Calculated properties

hexagonal Si3N4 (P6_3/m) (β-Si3N4 prototype, uniaxial strain εzz with z ⊥ (11-20), εxx = εyy = εxy = 0) was studied in DFT-r2SCAN, where its distance between the Si-N neighbours that the load stretches most (at 24% tensile strain) equals 2.352 Å.